LAK on r²SCAN geometries run on InGaZnO4 in the amorphous state, O atom (bonded to 2 In and 1 Zn at 2.04 to 2.10 Å), defect-free, quenched sample 5 (remark: such values missed their lab check; a learned potential made the glass) finished: NQCC C_Q for ¹⁷O = 3.53 MHz